With MACE-MPA-0 (machine-learned potential), we obtain for Al₂RuIr₂MnZr₂ (space group No. 115) an elastic constant C44 of 102.2 GPa, a Poisson's ratio (Hill average) of 0.315, a longitudinal speed of sound in a polycrystal of 5.293 km/s, a transverse speed of sound in a polycrystal of 2.751 km/s and an elastic Debye temperature of 365.9 K.
With rigid-ion Morse (force field), we obtain for Ca₃SiO₅ (space group No. 140) an elastic constant C44 of 66.70 GPa, a Poisson's ratio (Hill average) of 0.263, a longitudinal speed of sound in a polycrystal of 7.055 km/s, a transverse speed of sound in a polycrystal of 3.999 km/s and an elastic Debye temperature of 573.0 K.
With SevenNet-0 (machine-learned potential), we obtain for ZnAgSb (space group P63mc) (remark: doubtful: it relaxed to a cell whose proportions differ from the given one's by over 8%) an elastic constant C44 of 10.46 GPa, a Poisson's ratio (Hill average) of 0.423, a longitudinal speed of sound in a polycrystal of 3.042 km/s, a transverse speed of sound in a polycrystal of 1.113 km/s and an elastic Debye temperature of 132.6 K.
With MACE-MPA-0 (machine-learned potential), we obtain for NiLa₃N₃ (space group No. 123) an elastic constant C44 of 23.53 GPa, a Poisson's ratio (Hill average) of 0.336, a longitudinal speed of sound in a polycrystal of 4.798 km/s, a transverse speed of sound in a polycrystal of 2.384 km/s and an elastic Debye temperature of 306.5 K.